Crystal, Space group, Theory, Remark, Result
C20H26O16Zn2, P-1, r2SCAN+rVV10, -, single-crystal elastic constant C24 12.3 GPa; single-crystal elastic constant C25 6.2 GPa; single-crystal elastic constant C26 26.2 GPa; single-crystal elastic constant C34 13.2 GPa; single-crystal elastic constant C35 9.3 GPa; single-crystal elastic constant C36 10.0 GPa
SnMgEr, I4/mmm, r²SCAN, -, single-crystal elastic constant C11 117 GPa; single-crystal elastic constant C12 53.3 GPa; single-crystal elastic constant C13 23.3 GPa; single-crystal elastic constant C33 140 GPa; single-crystal elastic constant C44 32.5 GPa; single-crystal elastic constant C66 70.8 GPa
LaRh2Al5, Immm, r²SCAN, -, single-crystal elastic constant C44 41.8 GPa; single-crystal elastic constant C55 41.7 GPa; single-crystal elastic constant C66 67.0 GPa
La4CN, P2/m, r2SCAN+rVV10, -, single-crystal elastic constant C46 1.0 GPa
ZnNiYSi2, I-4m2, r²SCAN, -, single-crystal elastic constant C11 219 GPa; single-crystal elastic constant C12 63.6 GPa; single-crystal elastic constant C13 83.2 GPa; single-crystal elastic constant C33 231 GPa; single-crystal elastic constant C44 94.3 GPa; single-crystal elastic constant C66 66.9 GPa
Sc6As5Se, C2/m, r²SCAN, -, single-crystal elastic constant C11 172 GPa; single-crystal elastic constant C12 45.7 GPa; single-crystal elastic constant C13 56.8 GPa; single-crystal elastic constant C22 173 GPa; single-crystal elastic constant C23 57.4 GPa; single-crystal elastic constant C33 161 GPa
Au5Pd5Mn2, C2/m, r²SCAN, -, single-crystal elastic constant C46 -0.9 GPa
Cu3Ni, R-3m, r²SCAN, elastically unstable, single-crystal elastic constant C11 300 GPa; single-crystal elastic constant C12 136 GPa; single-crystal elastic constant C13 96.5 GPa; single-crystal elastic constant C33 344 GPa; single-crystal elastic constant C44 39.2 GPa; single-crystal elastic constant C14 -63.0 GPa